Simulation summary

1. rhombohedral TaLi2SbO6 (space group R3): DFT-PBE lowest Γ-point phonon frequency excluding acoustic modes (imaginary reported as negative) 155.7 cm-1, mean electronic dielectric constant ε∞ 4.645, n∞ (orientational average) 2.155, refractive index difference ne − no 0.057
2. tetragonal BiAg2GdEr (space group P4_2/mnm): PBE+U mean atomic volume 25 Å^3/atom
3. tetragonal CoCu2SiO4 (space group I-42m): DFT-PBE magnetic moment per atom 0.4 Bohr magnetons per atom
4. cubic NiCo3Si8 (space group Pm-3m): BLYP near-Fermi-level density of states (DOS, window half-width ≈ 0.4 eV) 0.306 states/eV per atom